Within r²SCAN+D3(BJ), an atomically thin sheet of Sb6S4Te5 (Cm) (1-layer) is found to have a hole effective mass mh* harmonically averaged over directions of 0.486 mₑ.

Within GGA-PBEsol, a (11-20)-oriented surface of Mg2CdZnSe4 (P3m1) (10.4-Å-thick slab) is found to have an ionization energy of 5.83 eV.

Within HSE12s, the (11-20) surface of Hf2ZrSiC4 (P3m1) (8.7 Å film) is found to have an ionization energy of 3.84 eV.

A (001)-oriented surface of BaIrO5 (P-1) (13.2-Å-thick slab) was studied in HSE (remark: doubtful), where its theoretical band gap equals 0.42 eV.